Calculated properties

r2SCAN+U predicts that spinel ZnFeCrO₄ (Imma, #74) has a rms displacement at 298 K (Zn, a) of 0.073 Å, a rms displacement at 298 K (Zn, b) of 0.071 Å, a rms displacement at 298 K (Zn, c) of 0.072 Å, a rms displacement at 298 K (Fe, a) of 0.062 Å, a rms displacement at 298 K (Fe, b) of 0.071 Å and a rms displacement at 298 K (Fe, c) of 0.067 Å.